Simulation summary

PBEsol gives the band of the bend of CH bonded to two C and Ru (the 2nd highest in wavenumber of 6 such; one mode per cell) at the reacting site after the step RuCp2 → Ru(C5H5)* + C5H5* on bare Rh(111) (1.0 nm² cell) (remark: such values missed their lab check in r2SCAN+rVV10; the product may have lower forms) a band position (harmonic approximation) of 1221 1/cm. ωB97M-V//ωB97X-D3(BJ) gives gaseous NbHEt2 (name: diethylhydridoniobium) (remark: not checked against measurements) an adiabatic electron affinity (rearranged anion) of 0.48 eV. r²SCAN+rVV10 predicts that (Zn, Hf) co-doped layered hexagonal GaN with 16.7% Zn and 16.7% Hf on the cation sites, layers held flat (epitaxial constraint: wurtzite-phase (0001), biaxial strain +2%, single quasirandom configuration, Ga32Zn8Hf8N48) has an ECN(Ga) of 3.3, a mean bond distance of Ga to its bonded neighbours of 1.911 Å, an ECN(Zn) of 3.2, a mean bond distance of Zn to its bonded neighbours of 1.974 Å, an ECN(Hf) of 4.2 and a mean bond distance of Hf to its bonded neighbours of 2.061 Å. HSE06 gives N on As's site next to interstitial H in zinc-blende GaAs in F-43m (charge 0, spin 1/2, about C3v symmetry, nucleus: As with 4 Ga at 2.45 to 2.46 Å, 10.3 Å from the atom with the most spin, mean of 3 alike) an arsenic-75 quadrupolar coupling constant CQ of 1.74 MHz, a ηQ of 0.37 and a ∫(ρ↑ − ρ↓) dV over the atom's Voronoi cell of 0.002 electrons.